DFT results

| Crystal | Case | Theory | Average adsorbate–substrate Ni–Ni bond length [angstrom] | Average interfacial Si-Ni bond length (added atoms to substrate) [angstrom] |
|---|---|---|---|---|
| NiSi2(111) (CaF2 structure type, Si termination) + 1 adsorbed Ni atom per surface unit of the calculation | slab cut with (Ni) as the second layer, 0.78 Å beneath the top one, surface area per cell 151 Å² | r2SCAN meta-GGA | 2.55 | 2.25 |